crystal  space group  system  functional  theoretical bandgap energy [eV]
BaCaAgAu$_2$  I$\bar{4}$m2  -  PBEsol  0.00
RuNiIr  I4mm  in the RuNiCu lattice  PBEsol  0.00
Mg3ZnO4  Pm-3m  +2% biaxial strain in the (001) plane, other dimensions held  HSE06  3.76
YAlF6  Fm-3m  -  RS-DDH  12.80